Simulation summary

IrMg3 [P63cm, no. 185] / r2SCAN meta-GGA / net magnetization 0.00 μ_B/atom
HgFe12O13Cl12 [Pm] / r²SCAN+U+rVV10 / net magnetization 0.00 μ_B/atom
Pd2LaB2C [I4/mmm, no. 139] / r2SCAN meta-GGA / net magnetization 0.00 μ_B/atom
MgBa2Ge2 [Cmcm, no. 63] / r2SCAN meta-GGA / net magnetization 0.00 μ_B/atom
NiMgLa2O6 [R-3, no. 148] / r²SCAN+U / net magnetization 0.00 μ_B/atom
Hf2ON2 [Ibca] / r2SCAN meta-GGA / net magnetization 0.00 μ_B/atom
Hf5GaN6 [R-3m, no. 166] / r2SCAN meta-GGA / net magnetization 0.00 μ_B/atom
Ba2Pb2ZnF10 [I4/mmm] / r2SCAN meta-GGA / net magnetization 0.00 μ_B/atom
Ce4H7N7 [Pm, no. 6] / DFT (PBEsol) / net magnetization 0.00 μ_B/atom
Zr2Cu4As5 [I4/mmm] / r2SCAN meta-GGA / net magnetization 0.00 μ_B/atom
Pt2Na2O3 [P41212, no. 92] / r2SCAN meta-GGA / net magnetization 0.00 μ_B/atom
RhAuZn2 [I4/mmm] / r2SCAN meta-GGA / net magnetization 0.00 μ_B/atom